Simulation summary

[DFT-LDA] Ba3ZnAs2O (No. 123): hole eff. mass (directional harmonic avg.) = 0.255 m0
[r2SCAN meta-GGA] Mg2HfGeO6 (No. 146), +1.2% uniaxial strain along [0001]: hole eff. mass (directional harmonic avg.) = 1.615 m0, strain energy Es = 0.939 meV atom⁻¹, applied uniaxial stress (σ > 0 for tension) = 2.718 GPa
[LAK] InAl2B2Sb4P (No. 44): hole eff. mass (directional harmonic avg.) = 0.194 m0
[r2SCAN+rVV10] C2H6Br5SeTa (Cmc21), +1.6% biaxial strain in the (100) plane: hole eff. mass (directional harmonic avg.) = 2.908 m0, strain energy Es = 0.638 meV atom⁻¹, direction-averaged in-plane stress σip (positive for tension) = 0.319 GPa